Calculations on the neutral O self-interstitial (Oᵢ) in tetragonal Sr₂OTe in P4/nmm (pure-element reservoirs, 32-atom supercell) with r2SCAN yield a defect formation enthalpy ΔHf of -1.00 eV.
With HSE06, we obtain for the (010) surface plane of orthorhombic Ba₂AuSe in Pmmn (13.1 Å thick layer) an E_vac − EF of 2.38 eV.
Calculations on a neutral Pd vacancy (VPd) (next to 4 Au and 8 Pd) in tetragonal PtPd₆Au in P4/mmm (pure-element reservoirs, 32-atom supercell) with PET-OMAD-S (machine-learned potential) yield a defect formation enthalpy ΔHf of 1.24 eV.
With PET-OMat-S (machine-learned potential), we obtain for Pt-site Pd (PdPt) (site 2 of 4) in tetragonal Hf₂Pt₉Zn in P4/mmm (sublattice concentration 1/18) a substitution energy E_sub of 0.21 eV.
With r2SCAN+D3(BJ)-ATM, we obtain for a nanosheet of monoclinic RhTeBr in C2/m (3L) a valence band maximum below the vacuum level of 5.39 eV.
Calculations on triclinic Ti₃Se in P1 with PBEsol (remark: doubtful: it relaxed to a cell whose proportions differ from the given one's by over 8%) yield a DOS near EF (about ±0.4 eV) of 0.869 states/eV per atom.
With HSE06, we obtain for cubic MgRh₂ in Fd3̄m an enthalpy of formation of -0.32 eV atom⁻¹.
Calculations on a (112̄0) thin film of PdTe (approximately 10 Å thick, with Pt on the outermost Pd sites) with HSE06 yield an E_vac − EF of 4.80 eV.
With WC, we obtain for rhombohedral BaSr₂CaZr₂Ti₂O₁₂ in R3m (remark: doubtful: it includes the strain energy of another functional's geometry) an energy relative to the composition-weighted average of BaSr₃Zr₂Ti₂O₁₂ and BaCa₃Zr₂Ti₂O₁₂ in their R3m forms of -0.412 meV per atom.
With r2SCAN, we obtain for a neutral Mo vacancy in Ti2Mo2C3 in R-3m (28-atom cell) a mean outward relaxation of the nearest neighbours around the defect of -0.012 Å and a largest host-atom relaxation distance of 0.112 Å.
Calculations on trigonal Pt₂PdSe₆ in P3̄1m with MS0 (remark: doubtful: it includes the strain energy of another functional's geometry) yield an enthalpy of formation of -0.37 eV atom⁻¹.
Calculations on a nanosheet of monoclinic CoCl₃ in C2/m (3L) with HLE17 yield a valence band maximum below the vacuum level of 8.95 eV.
With LDA, we obtain for the (100) surface plane of tetragonal MoCr₄ in I4/m (9.7 Å thick layer) a DOS near EF (about ±0.2 eV) of 1.019 states/eV per atom.
With rev-vdW-DF2, we obtain for the (100) surface plane of orthorhombic Pd₅In₂Ge in Pbam (14.0 Å thick layer) a DOS near EF (about ±0.2 eV) of 0.388 states/eV per atom.
With PET-OMat-S (machine-learned potential), we obtain for monoclinic ZnSnPSb in Cc (remark: without LO-TO splitting) an ω_max(Γ) of 305 cm^-1.
With AM05, we obtain for La2O3 in R-3c a Hill-averaged shear modulus GH of 44.96 GPa, a Hill-averaged Young's modulus of 118.4 GPa, an elastic tensor component C11 of 216.2 GPa, an elastic tensor component C12 of 118.5 GPa, an elastic tensor component C13 of 69.77 GPa and an elastic tensor component C33 of 108.4 GPa.